Task: estimate the DFT-HSE06 result for the tetragonal intermetallic SrRh2Ga2 (100) surface [P4/nmm] (4.3 Å thick layer).
Answer: work function 3.11 eV

Task: estimate the DFT-HSE06 result for the rhombohedral intermetallic NiCu4Al2 (11-20) surface [R3m] (5.3 Å thick layer).
Answer: work function 4.03 eV

Task: estimate the DFT-PBEsol result for a neutral silicon-on-tin antisite defect (site 4 of 5) in monoclinic Si6GeSn5 [Cm] (36-atom supercell, elemental reference states).
Answer: formation enthalpy -0.17 eV

Task: estimate the DFT-HSE06 result for a neutral platinum-on-nickel antisite defect in monoclinic intermetallic Y3Pt2Ni [P21/m] (24-atom supercell, elemental reference states) (remark: doubtful: it includes the strain energy of another functional's geometry).
Answer: formation enthalpy -1.86 eV

Task: estimate the DFT (LDA) result for ScAgHfS4 [Imma].
Answer: CBM effective mass 0.25 mₑ

Task: estimate the DFT-HSE06 result for the chalcopyrite lithium aluminum ditelluride (110) surface (20.2 Å thick layer).
Answer: calculated min. direct gap 3.040 eV

Q: What does DFT-HSE06 give for the rhombohedral YLaAsSb (11-20) surface [R3m] (4.3 Å thick layer) (remark: doubtful: it includes the strain energy of another functional's geometry)?
A: The surface energy is 0.90 J m⁻².

Q: What does DFT-HSE06 give for monoclinic intermetallic Fe5Ni7 [C2/m] (remark: doubtful: it includes the strain energy of another functional's geometry)?
A: The ΔEf is -0.10 eV per atom.

Q: What does MS-PBEl give for a neutral yttrium-on-tellurium antisite defect (site 1 of 2) in rhombohedral Y8SiBi3Te4 [R-3m] (32-atom supercell, elemental reference states) (remark: doubtful: it includes the strain energy of another functional's geometry)?
A: The formation enthalpy is 5.00 eV.

Task: estimate the DFT-r2SCAN result for the cubic intermetallic HfIr2Zn (110) surface [Fm-3m] (11.0 Å thick layer).
Answer: surface energy 2.28 J m⁻²

Task: estimate the SG4 result for the (100) surface of KBH4 [P42/nmc] (4.6 Å film).
Answer: E_vac − E_VBM 6.52 eV

Task: estimate the DFT (LDA) result for a sheet of SrBiSe2F.
Answer: E_vac − E_VBM 5.52 eV

Q: What does LDA (VWN) give for L10 PtV?
A: The average DOS within approximately ±0.2 eV of the Fermi level is 0.709 states/eV per atom and the average electron speed at the Fermi level is 4.540 10⁵ m/s.

Q: What does DFT-HSE06 give for the (11-20) surface of PtPd5 [P-6m2] (4.1 Å film)?
A: The work function is 4.72 eV.

Task: estimate the DFT-r2SCAN result for a (101) slab of tetragonal cesium rhodium arsenide (CsRh2As2) [I4/mmm] (7.7 Å thick layer).
Answer: average nearest-neighbour interatomic distance 2.646 Å, distance between the top and bottom atomic planes of the slab 6.666 Å and shortest interatomic distance 2.331 Å

Task: estimate the DFT-PBEsol result for a (11-20) slab of trigonal hafnium titanium niobium nitride (HfTiNbN3) [P3m1] (9.3 Å thick layer).
Answer: work function 3.28 eV